Q: What does the mean of r2SCAN and BEEF-vdW give for oxygen on a monolayer of Al on V(110) at -0.6% strain?
A: The E_ads(O) at 1/4 ML is -4.10 eV, the E_ads(O) from 1/4 to 1/2 ML is -4.03 eV, the differential O adsorption energy from 1/2 to 1 ML is -4.45 eV, the Φ(1/4 ML) − Φ(clean) is 0.44 eV, the ω⊥ of adsorbed O at θ = 1/4 ML is 439 cm⁻¹ and the layer inversion energy for the two outermost layers under adsorbed oxygen is 0.20 eV/atom.

Q: What does a tunnelling model on r2SCAN (our DFT code, on VASP's structure, force limit: 0.01) give for Se for Ge in the film (site 12, with 4 Ti and 2 Ge as neighbours) at a contact of amorphous Ti0.50(Si,Ge)0.50 on Si0.5Ge0.5, wide sample 7?
A: The log10 of the specific contact resistivity in Ω·cm² is -8.83.